DFT results

[DFT-PBE] ZrSnSe4, ultrathin sheet, +1.5% biaxial strain in its plane: energy relative to the unstrained structure = 3.993 meV atom⁻¹, mean in-plane 2D stress (positive = tensile) = 0.985 N/m
[DFT (LDA)] MgHgZnTe3 (Imm2), -1% uniaxial strain along [010]: effective mass of electrons = 0.06 m₀
[MACE-MPA-0 (machine-learned potential)] FePt6Si (#123): V/N = 14.9 Å3/atom
[SevenNet-l3i5 (machine-learned potential)] La3Si2 (#127), -0.8% biaxial strain in the (001) plane: energy relative to the unstrained structure = 1.042 meV atom⁻¹, mean biaxial stress (tension positive) = -0.748 GPa